Crystal & System & Functional & Calculated lowest direct band-gap energy E$_{dir}$ [eV] \\
\hline
SrBrI & sheet & PBEsol & 4.489 \\